DFT results

| Crystal | Space group | Case | Functional | Result |
|---|---|---|---|---|
| Ba2HfTaO6 (barium hafnium tantalum oxide) | P4/mmm, No. 123 | ε = -3.6% along [001], all other strain components zero | DFT (PBE) | avg. NN distance r_NN 2.210 angstrom; shortest bond length from Ta to its first coordination sphere 1.975 angstrom; maximum distance from Ta to its first-shell neighbors 2.084 angstrom |
| ZrSSe | - | sheet | r2SCAN meta-GGA | avg. NN distance r_NN 2.603 angstrom; out-of-plane distance between the outermost atoms 3.179 angstrom; unit-cell parameter a 3.754 angstrom; unit cell dimension b 6.490 angstrom; avg. NN distance at the Zr site (6 neighbors) 2.634 angstrom |
| CsBr (cesium bromide) | Pm-3m, No. 221 | with the lattice vectors of TlBr | DFT (PBE) | avg. NN distance r_NN 3.509 angstrom; avg. NN distance at the Cs site (8 neighbors) 3.509 angstrom |
| Si4Ge3Sn | Pm | +1.5% biaxial strain in the (100) plane, other dimensions held | DFT (PBE) | avg. NN distance r_NN 2.456 angstrom; shortest bond length from Sn to its first coordination sphere 2.606 angstrom; maximum distance from Sn to its first-shell neighbors 2.657 angstrom |